Simulation summary

Within TASK, N_O + H near the interface of amorphous SiO2 on amorphous InGaZnO4 (6.3 Å from interface 2 on the amorphous InGaZnO4 side) (remark: one site in one model; a metastable level in HSE06; the glass itself may hold the carrier; includes a wider rearrangement of the stack; the same calculation in HSE06 missed its lab check) is found to have a thermodynamic charge-state transition energy (+1/0) measured from the valence band top of amorphous InGaZnO4 of 0.63 eV. C_O + H near the interface of amorphous Al2O3 on amorphous InGaZnO4 (3.5 Å from interface 2 on the amorphous InGaZnO4 side) was studied in TASK (remark: one site in one model; the glass itself may hold the carrier; the passivant doesn't stay bonded at the defect; includes a wider rearrangement of the stack; an unsure charge correction; the same calculation in HSE06 missed its lab check), where its thermodynamic charge-state transition energy (+5/+1) measured from the valence band top of amorphous InGaZnO4 equals 1.83 eV.